We ran r²SCAN+rVV10 on rev-vdW-DF2 geometries on an ordered monolayer of the alkyne C10H18 (R-C≡CH → RCC* + ½ H2, R = octyl) on bare TiN(100) (3.2 molecules per nm², 2 per cell) (remark: not checked against measurements) and found that its reaction energy per molecule (from the uncoated surface and the gas, negative if favourable) is -1.07 eV and its work function of the uncoated surface is 2.79 eV.